MnP-type CrP in Pnma, No. 62, (100) face, 10.7 Å slab; DFT (PBE) (remark: doubtful); WF 4.88 eV
RuNiGeSi in P21, (100) surface, 14.0 Å film; PET-OMat-S (machine-learned potential); γ_surf 1.44 J m⁻²
Sn3PbF8 in Pm-3m, No. 221; PET-MAD-S 1.6 (machine-learned potential); V/N 16.6 Å3/atom
Mo4STe7 in P3m1, No. 156, Cl incorporated on the Te sublattice (site 1 of 7), x_Cl = 14.3%; DFT (LDA); calculated gap between the highest occupied and lowest unoccupied levels 0.000 eV
BiSbS3 in Cm, No. 8, sheet, 2 ML; PBE+D3(BJ); CBM depth below vacuum 5.01 eV
Ta2Si in I4/mcm, (100) surface, 9.2 Å film; DFT (PBEsol); mean density of states in a window of roughly ±0.2 eV centred on EF 0.866 states/eV per atom
InGaN2 in P3m1, No. 156, O incorporated on the N sublattice (site 2 of 6), site fraction 1/18; AM05 (remark: doubtful: it includes the strain energy of another functional's geometry); substitution energy -2.00 eV
BeNi in Pm-3m, (110) surface, 11.0 Å film; DFT (LDA); WF 5.44 eV